compound & symmetry & case & theory & result \\
\hline
gallium telluride & No. 166 & - & r2SCAN+D4 & magnetic moment per atom 0.00 Bohr magnetons per atom \\
AlTaN2 & No. 194 & - & HSE & theoretical direct gap Eg^dir 2.20 eV; theoretical band-gap energy (incl. SOC) 1.61 eV \\
Ca2MgAl & Fm-3m & - & r2SCAN+rVV10 & B0 34 GPa \\
CuHg2AlS4 & I-42m & - & r²SCAN & D_calc 5.89 g cm⁻³; cohesive energy per atom 3.09 eV/atom \\
Pd4Si & Cmmm & (110) surface & r²SCAN & work function φ 4.57 eV \\
TiTaN & No. 156 & (01-11) surface & r²SCAN & fluorine adsorption energy calculated with the r²SCAN functional -2.473 eV \\
RuSn & No. 221 & (221) surface & r²SCAN & surface energy σ 1.31 J/m² \\
MoPt2Si3 & No. 26 & (010) surface & r²SCAN & surface energy σ 2.02 J/m² \\
Ag3Al5 & No. 8 & - & r2SCAN+rVV10 & shear modulus G 45 GPa; E 119 GPa \\
BaSrTi2O6 & P4/mmm & - & r²SCAN & magnetic moment per atom 0.00 Bohr magnetons per atom \\
AlAsSe3 & No. 36 & (010) surface & r2SCAN+rVV10 & χ (semilocal DFT) 4.37 eV; ionisation energy I at the semilocal level 5.53 eV \\
Ag24S8ClF7 & No. 146 & - & evGW0 from r2SCAN & evGW0 direct band gap 2.04 eV \\
Ca4IrO6 & No. 167 & - & r²SCAN & shear modulus G 47 GPa; E 125 GPa \\
Cu3Ta7O19 & No. 176 & - & r²SCAN & formation energy per atom -2.67 eV/atom \\
Mn7AuN2 & No. 123 & - & r²SCAN & magnetic moment per atom 1.69 Bohr magnetons per atom \\
Nd2Hg7 & No. 164 & (0001) surface & r²SCAN & adsorption energy of intact H2O (r²SCAN) -0.39 eV \\